Calculated properties

The etch step (*O)3Si(OH) + HF(g) + H2O(g) → (*O)2SiF(OH) + *OH + H2O(g) (HF breaking the Si-O back bond, with H2O as the proton's relay) on silylated a-SiO2 (OSiMe3: 2.1 nm⁻², OH: 2.1 nm⁻²) (Si center with Si-O distances of 1.60, 1.61, 1.62 and 1.65 Å before reaction, 1.61 Å bond cleaved, 1.45 nm² simulation cell) was studied in transition-state theory on HSE06-D3(BJ)//r²SCAN+rVV10 with a CCSD(T) cluster correction (remark: r2SCAN+rVV10 missed its lab check on barriers; a higher saddle may lie on the way; a lower path may exist; one patch of a glass that a learned potential made; one site of one small amorphous model; the products lie above the transition state), where its log10 of the forward rate constant (s⁻¹) at 25 °C, starting from the adsorbed reactant equals -13.1, its log10 of the forward rate constant (s⁻¹) at 250 °C, starting from the adsorbed reactant equals -1.8 and its log10 of the forward rate constant (s⁻¹) at 600 °C, starting from the adsorbed reactant equals 4.3.
Within transition-state theory on r²SCAN+rVV10, the etch step (*Ge)GeF3 → *GeF + GeF2(g) (GeF2 leaving; once the site has reacted with 2 HF) on Ge(110), with one H on each top Ge atom (1.36 nm² cell) (remark: this method missed its lab check on barriers) is found to have a log10 rate constant for passage through the transition state (s⁻¹, T = 25 °C) of 1.0, a log10 rate constant for passage through the transition state (s⁻¹, T = 250 °C) of 6.3 and a log10 rate constant for passage through the transition state (s⁻¹, T = 600 °C) of 9.1.